First-principles data

PBEsol run on HfZrSe4 (space group P2/m) (remark: doubtful: it includes the strain energy of another functional's geometry) finished: energy of mixing from HfSe2 and ZrSe2 in the P-3m1 structure = 0.670 meV/atom